r2SCAN meta-GGA predicts that V_O near the a-Y₂O₃/a-SiO₂ interface (z = 2.7 Å into a-Y₂O₃ (z = 0 at interface 1), bonding neighbors: 4 Y) (remark: one site in one model; the glass itself may hold the carrier; the same calculation in HSE06 missed its lab check) has a Fermi level above the amorphous Y₂O₃ VBM at which charge states 0 and -1 have equal formation energy of 3.63 eV.